| Crystal | Space group | Method | Remark | Energy of mixing ΔE_mix (reference states: MnPt4Co5 and MnPt4Fe5, both in space group P4/m) [meV per atom] |
|---|---|---|---|---|
| monoclinic Co3Fe2MnPt4 | #10 | rev-vdW-DF2 | doubtful: it includes the strain energy of another functional's geometry | 1.395 |